First-principles data

Q: What does r2SCAN give for VMnF6 in R-3 (remark: not the ground state)?
A: The largest atomic spin magnetic moment is 4.358 μ_B.